harmonic transition-state theory on r²SCAN+rVV10//rev-vdW-DF2 run on the reaction CH2C(C)C(CH2)CH2* → CH2C(C)C(CH)CH2* + H* on Ru(10-15) (remark: the same calculation in rev-vdW-DF2 missed its lab check on barriers) finished: log10(kf/s⁻¹) at 200 °C = 5.8, log10(kf/s⁻¹) at 300 °C = 7.1, log10(kf/s⁻¹) at 400 °C = 8.0, log₁₀(k_−1/s⁻¹), reverse step, per site with θ = 1 for each reacting adsorbate, T = 300 °C = 3.5
harmonic transition-state theory on RPBE//rev-vdW-DF2 run on the reaction Mo(C6H6)2* + O* → Mo(C6H6)* + cyclo[CH(O)CHCHCHCHCH]* on Mo(110) precovered with 9.1 O per nm², 1.75 nm² cell (remark: the barrier may be far too high, as the path may not begin at the reactant's lowest pose; a lower path, on which other bonds change too, may exist; DFT didn't follow the whole path; may be too fast, as any rise to the separated fragments isn't counted) finished: log10 of the forward reaction rate per site in s⁻¹ at unit coverages and 200 °C = -5.3, log10 of the forward reaction rate per site in s⁻¹ at unit coverages and 300 °C = -2.2, log10 of the forward reaction rate per site in s⁻¹ at unit coverages and 400 °C = 0.0
harmonic transition-state theory on optB88-vdW//rev-vdW-DF2 run on CH2CHOH* dissociation to CH2COH* + H* at the (111) surface of rhodium (remark: the same calculation in rev-vdW-DF2 missed its lab check on barriers) finished: log10(kf/s⁻¹) at 200 °C = 9.4, log10(kf/s⁻¹) at 300 °C = 10.1, log10(kf/s⁻¹) at 400 °C = 10.6, log₁₀(k_−1/s⁻¹), reverse step, per site with θ = 1 for each reacting adsorbate, T = 300 °C = 7.1, log10 of the reactive sticking coefficient at 300 °C = 0.0